amorphous In-Zn-O with In:Zn = 5:1, In atom (bonded to 5 O; 3.40 Å from the defect) at an O vacancy (charge +2; the missing O was bonded to 3 In; nearest metals In at 2.5 Å, In at 2.6 Å, In at 2.6 Å, In at 3.4 Å and In at 3.4 Å) by r2SCAN (remark: such values missed their lab check, which had only other elements; a learned potential made the glass) -> ¹¹⁵In quadrupolar coupling constant C_Q 246 MHz, asymmetry parameter of the nuclear quadrupole interaction 0.42